Computed values

r2SCAN predicts that interstitial H in a non-crystalline In-Ga-Zn mixed oxide (In:Ga:Zn = 3:2:1 by moles of metal) (charge +1, as a hydroxyl whose O is bonded to Zn at 1.93 Å, Zn at 1.94 Å, with the next O 1.74 Å from H) (remark: a learned potential made the glass; this method's wavenumbers just missed their lab check) has a harmonic O–H bond-stretching wavenumber of 3322 cm-1, an O–H bond length of 0.983 Å and a Bader charge of H of 0.61 e.
LDA predicts that a 4-layer stack of GaSe in AbbA BccB AbbA BccB stacking (sites lettered from the bottom, anions in capitals) (remark: not checked against measurements) has a mean electrostatic potential at the atomic positions in layer 2 referenced to that in layer 1 (bottom layer counted first) of -23.0 mV, a mean electrostatic potential at the atomic positions in layer 3 referenced to that in layer 2 (bottom layer counted first) of 34.1 mV and a mean electrostatic potential at the atomic positions in layer 4 referenced to that in layer 3 (bottom layer counted first) of -43.1 mV.
r2SCAN on r2SCAN+rVV10 geometries gives intact adsorbed Ru(EtCp)2 on clean (0001) surface of ruthenium (coverage 0.99 per nm²) (remark: at best metastable, as a reacted form is lower) a post-adsorption work function φ of 3.35 eV.
HSE06 on r2SCAN geometries gives an O atom (bonded to 3 Ga; 2.60 Å from the defect) at an O vacancy holding one H (charge +1; as H on metal; the missing O was bonded to 3 Ga; nearest metals Ga at 1.7 Å, Ga at 2.0 Å, Ga at 2.0 Å, Ga at 2.9 Å and Ga at 3.1 Å) in amorphous Ga2O3 (a-Ga2O3) (remark: such values missed their lab check; a learned potential made the glass) a ¹⁷O NMR quadrupolar coupling parameter C_Q of 6.13 MHz.
r2SCAN gives an O atom (bonded to 1 In, 1 Ga and 2 Zn; 2.84 Å from the defect) at interstitial H (charge -1; as a hydroxyl; nearest metals Ga at 2.4 Å, Zn at 2.6 Å, In at 3.0 Å, Ga at 3.1 Å and Zn at 3.3 Å) in amorphous 1:3:2 indium-gallium-zinc oxide (remark: not checked against measurements; a learned potential made the glass; metals trap two of the electrons, and in HSE06 such forms are almost never as stable as charge +1; includes a lasting rearrangement of the glass; without the cell's charged background, about 0.2 eV higher per unit of positive charge; with the core hole its sign may differ) an O 1s BE shift (initial state only) vs. mean O BE of the defect-free film of -0.35 eV and an initial-state chemical shift of the O 1s XPS binding energy from the same atom's defect-free value of -0.11 eV.
HSE06 on r2SCAN geometries predicts that an O atom (neighbours Ga at 2.11 Å (which has 5 O), In at 2.16 Å (6 O), In at 2.17 Å (6 O), In at 2.28 Å (4 O); 3.07 Å from the defect) at an O vacancy (charge +1; the missing O was bonded to 4 In; nearest metals In at 2.1 Å, In at 2.2 Å, In at 2.6 Å, In at 2.6 Å and In at 3.7 Å) in amorphous 3:1:1 indium-gallium-zinc oxide (remark: not checked against measurements; a learned potential made the glass; the structure isn't a minimum in HSE06; it may ionize in a larger cell; this form is never the stable one in HSE06) has a contact hyperfine parameter for O-17 of -64.5 MHz, an oxygen-17 principal hyperfine parameter A of smallest magnitude of -55.7 MHz, a principal value of A(¹⁷O) with the second-largest magnitude of -56.2 MHz and a ¹⁷O hyperfine principal value (largest in magnitude) of -81.5 MHz.
transition-state theory on r2SCAN+rVV10 gives the reaction O-H* + Ru(tmm)(CO)3 → O-Ru(CO)3(tmm·H)* (Ru(tmm)(CO)3 = tricarbonyl(trimethylenemethane)ruthenium) on amorphous HfO2 with 6.7 OH per nm² (1.19 nm² cell, gas at 10 Pa) (remark: this method missed its lab check on sticking probabilities; one patch of a glass that a learned potential made) an activation energy for reaction out of the adsorbed state from the Arrhenius equation at 250 °C of 1.12 eV, a log10 of the forward prefactor in s⁻¹ at 250 °C, with the adsorbed state as the initial state of 11.4, a log10 of the rate constant from the adsorbed state in s⁻¹ at 250 °C of 0.6, a log10(k_−1/s⁻¹) for the reverse step at 250 °C of 3.8 and a log10 of the site-normalized forward reaction rate in s⁻¹ at 250 °C, treating the reaction as irreversible of -5.0.
r2SCAN-D4//ωB97X-D3(BJ) gives the gas-phase dissociative electron attachment e⁻ + ZnMe(OSiH3) → Zn(OSiH3)⁻ + CH3 (remark: not checked against measurements) a thermodynamic threshold (T = 0 K) of 1.03 eV.
r2SCAN gives diffusion of interstitial carbon in zircon-type ZrSiO4 (path: the lowest for long-range travel along one line, charge +4) (remark: a rival form or path lies close; not checked against measurements) a migration energy E_m at ΔV/V_0 = -1.5% (hydrostatic) of 2.175 eV, a migration energy E_m at ΔV/V_0 = +1.5% (hydrostatic) of 2.136 eV, a migration energy at -2% biaxial strain in the (001) plane of 2.169 eV, a migration energy at +2% biaxial strain in the (001) plane of 2.143 eV, a migration energy at -1% strain under uniaxial stress along [100], most favorable orientation of 2.091 eV and a migration energy at +1% strain under uniaxial stress along [100], most favorable orientation of 2.079 eV.
LDA on r2SCAN+rVV10 geometries gives a short-circuited Mo(110)/ZrO2(001)/Mo(110) capacitor with a polar Pca2_1 film (8 cation planes thick, bcc Mo strained to fit the film, abrupt single-domain model, polarization counted from cubic fluorite) (remark: the same calculation in r2SCAN+rVV10 missed its lab check; includes any change in the interface's bonding) an n-type SBH difference between polarization states (away from minus toward the electrode) of 0.20 eV.
LDA gives the antipolar Pbca phase of ZrO2 with 6.25% Ce substitution on the cation sublattice (clamped to the polar phase's (111) plane at -1% biaxial strain, in its own lowest orientation, one quasi-random Zr30Ce2O64 cell) (remark: not checked against measurements) a total energy relative to the ferroelectric orthorhombic (Pca2_1) film of -9.5 meV per formula unit.
r2SCAN+rVV10//rev-vdW-DF2 gives the reaction Ir(acac)3(g) + 24 H2O(g) → Ir(s) + 15 CO2(g) + 69/2 H2(g) (acac: acetylacetonate) (remark: this method missed its lab check, putting depositions too far uphill) a reaction energy (electronic) of 15.55 eV, a ΔG_rxn (200 °C, each gas at 1 bar) of -3.97 eV, a ΔG_rxn (300 °C, each gas at 1 bar) of -6.71 eV and a ΔG_rxn (400 °C, each gas at 1 bar) of -9.55 eV.
HSE06-D3//r2SCAN+rVV10 gives HNEtMe adsorbed on bare Ge(100), with buckled dimers (p(2×2)) (coverage 0.78 per nm², intact) (remark: the same calculation in r2SCAN+rVV10 missed its lab check) an adsorption energy (negative if bound) of -1.67 eV.
r2SCAN + Landauer transport gives the contact between the (110) face of body-centered cubic molybdenum and the (001) face of PtAl in the B20 structure (listed from the bottom up, matched at 20:6 surface cells, strained by up to 1%, each crystal's close-packed rows turned from the last one's by 6°) (remark: this method missed its lab check on sharp joins of pure metals; an idealized interface) a RA product of 6.64 fΩ m², an average probability that an electron coming from the lower Mo is reflected of 90.8 %, a mean electron reflection probability for incidence from the upper PtAl of 48.4 % and a Landauer conductance per unit area of 0.1048 ×10¹⁵ S/m².
PBEsol ΔSCF on r2SCAN geometries predicts that Si on Y's site next to interstitial O in cubic Y2O3 (Ia-3) (charge -1, on the Y site with 6 O at 2.25 to 2.33 Å, atom: Y with 7 O at 2.23 to 2.77 Å, 2.3 Å from the defect) (remark: such values missed their lab check, which had only other elements) has an yttrium 3d core-electron binding energy minus its value at the same site in the defect-free lattice of 0.07 eV and an Y 3d core-level binding energy shift relative to the average over Y sites in the perfect crystal of 0.04 eV.
r2SCAN gives a Zn atom (neighbours O at 1.94, 1.97, 2.03 and 2.15 Å; nearest metal Zn at 2.72 Å; 3.2 Å from the defect) at an O vacancy (charge +2; the missing O was bonded to 4 Zn; nearest metals Zn at 2.2 Å, Zn at 2.6 Å, Zn at 3.0 Å, Ga at 3.1 Å and Zn at 3.2 Å) in amorphous Ga-Zn oxide (Ga:Zn = 1:2) (remark: not checked against measurements; a learned potential made the glass; without the cell's charged background, about 0.2 eV higher per unit of positive charge; with the core hole its sign may differ) a Zn 1s BE shift (initial state only) vs. mean Zn BE of the defect-free film of 0.12 eV and an initial-state chemical shift of the Zn 1s XPS binding energy from the same atom's defect-free value of -0.58 eV.
r2SCAN+rVV10 gives CH3 adsorbed on α-cristobalite SiO2(101) with 2.4 OSiMe3 and 2.4 OH per nm² (coverage 0.61 per nm², intact) (remark: distant slab atoms move, so it may depend on the cell's size; one of several forms of this termination; at best metastable, as a reacted form is lower in r2SCAN+rVV10) a slab deformation energy of 0.07 eV, an E(adsorbate in adsorbed geometry) − E(relaxed free adsorbate) of 0.00 eV, an adsorbate-surface interaction energy E_int at the adsorbed geometry of -0.32 eV, an adsorption energy contribution from nonlocal vdW correlation of -0.17 eV, a change in zero-point energy upon adsorption of 0.07 eV and a maximum adsorbate vibrational wavenumber (harmonic approximation) of 3290 cm-1.
TASK on r2SCAN+rVV10 geometries gives a short-circuited Mo(110)/Hf0.5Zr0.5O2(001)/Mo(110) capacitor with a polar Pca2_1 film (8 cation planes thick, ordered alloy, bcc Mo strained to fit the film, abrupt single-domain model, polarization counted from cubic fluorite, with 1/2 O removed for each outermost cation at its top interface, at the bottom electrode) (remark: the same calculation in r2SCAN+rVV10 missed its lab check; includes any change in the interface's bonding) an n-type SBH difference between polarization states (away from minus toward the electrode) of 0.13 eV.
optB88-vdW//rev-vdW-DF2 predicts that the reaction Ti(N(CH3)2)2* + H* → Ti(N(CH3)2)* + HN(CH3)2* on Al-terminated Al3Ti(110) (remark: this method puts whole depositions too far uphill; the program warned about an electronic state) has a ΔE_rxn (species adsorbed separately) of 0.80 eV.
B2GP-PLYP-D3(BJ)//ωB97X-D3(BJ) predicts that the gas-phase dissociative electron attachment e⁻ + IrCp(CO) → IrCp⁻ + CO (remark: not checked against measurements; a ground state's spin is unsure) has a thermodynamic threshold (T = 0 K) of 1.95 eV.
r2SCAN+rVV10//rev-vdW-DF2 gives the reaction C2H2* → 2 CH* on Si-terminated tetragonal MoSi2(112) precovered with 7.3 Si per nm² (1.24 nm² cell) (remark: the same calculation in rev-vdW-DF2 missed its lab check on clean surfaces' barriers; the surface itself rearranges; the layer rearranges into a lower form than its reference; the barrier may be too high, as the path starts above the reactants' lowest state; counts from the reactant's rearranged layer; the top may be too high, as its layer is in a higher form than the reactant's; the search may have missed a lower arrangement of the layer) an activation energy from the adsorbed reactant of 2.02 eV.
RPBE//r2SCAN+rVV10 predicts that the removal of one surface atom as SiCl2(g) on HCl-covered Si(111):H (one H atop each top-layer Si atom, 3.5 adsorbed HCl per nm²) (1.15 nm² cell) (remark: not checked against measurements; a rebuilt layer, which a real surface needn't reach; an upper bound) has a minimum removal energy over the sites sampled, any ligands coming from the surface of 1.00 eV.
optB88-vdW//rev-vdW-DF2 predicts that CNC(CH3)(O)NC(ads) → CH3C(O)NC(ads) + CN(ads) on Ni(111) (remark: not checked against measurements) has a ΔE_rxn (species adsorbed separately) of -0.74 eV.
detailed balance with unit sticking on r2SCAN+rVV10//rev-vdW-DF2 gives SiCl3I* on Ni/Si-terminated NiSi(111) (remark: the same calculation in rev-vdW-DF2 missed its lab check on binding energies) a lg(k_des/s⁻¹) at T = 200 °C of 10.8, a lg(k_des/s⁻¹) at T = 300 °C of 11.7 and a lg(k_des/s⁻¹) at T = 400 °C of 12.3.
r2SCAN gives a vacancy of Ge next to interstitial H in alpha-quartz GeO2 (P3121) (charge -1) a q_Bader(O) for one atom 4.7 Å from the defect center of -1.27 e.
r2SCAN+rVV10//rev-vdW-DF2 gives the conversion of surface-bound MoOCl3 and AlH2 into surface-bound AlH2Cl and MoOCl2 on Mo(110) (remark: this method puts whole depositions too far uphill) a ΔE_rxn (species adsorbed separately) of -0.09 eV.
ωB97M(2)//PBE0-D3(BJ) gives the gas-phase reaction MoCl3(NMe2)2 → MoCl3(NMe2) + NMe2 (remark: not checked against measurements) a bond dissociation energy at 298 K (as an enthalpy) of 211.6 kJ mol⁻¹.
LDA gives the 8-formula-unit perovskite CaTiO3 cell containing 2 Y in place of Ti and 1 vacant O site (lowest arrangement found, stress-free, space group P1, pseudocubic axes a ≤ b ≤ c) (remark: not checked against measurements; the cell is polar, so this may be a frozen ferroelectric's response; includes local shifts around the defects) an ionic polarization calculated from formal charges of 20.2 μC/cm².
r2SCAN+rVV10//rev-vdW-DF2 predicts that SiCl3I on the silicon-terminated IrSi(011) surface, Miller index referred to axes b < a < c (remark: the same calculation in rev-vdW-DF2 missed its lab check on binding energies) has an adsorption Gibbs free energy ΔG_ads(T, p) at T = 200 °C and p = 10 Pa, harmonic approximation of 0.58 eV, an adsorption Gibbs free energy ΔG_ads(T, p) at T = 300 °C and p = 10 Pa, harmonic approximation of 0.83 eV and an adsorption Gibbs free energy ΔG_ads(T, p) at T = 400 °C and p = 10 Pa, harmonic approximation of 1.08 eV.
PBE0-D3(BJ)//ωB97X-D3(BJ) gives dissociative electron ionisation of an isolated InHCl2 molecule giving neutral InHCl, Cl⁺ and 2 outgoing electrons (remark: not checked against measurements) a thermodynamic threshold (T = 0 K) of 16.83 eV.
HSE06 on r2SCAN geometries predicts that the ISF lying in the (111) plane of carbon (Fd-3m, #227) (with 10×10²⁰ free holes per cm³) (remark: not checked against measurements) has a fault energy per unit area of 304 mJ/m².
r2SCAN-D4//ωB97X-D3(BJ) predicts that gas-phase ligand exchange between PtCl2(CO)2 and Zn(C2H5)2 to form Pt(C2H5)Cl(CO)2 and Zn(C2H5)Cl (remark: not checked against measurements) has a singlet TS enthalpy relative to isolated reactants (T = 298 K) of 10.1 kJ mol⁻¹.